compound, system, method, remark, defect transition energy (+1/0) measured upward from the top of the β-Ga2O3 valence band [eV]
near-interface O vacancy in a-Al2O3/β-Ga2O3(-201), "at a depth of 1.1 Å in amorphous Al2O3 from interface 1, 3-fold coordinated by Al", HISS, one site in one model; a metastable level in HSE06; the same calculation in HSE06 missed its lab check, 4.12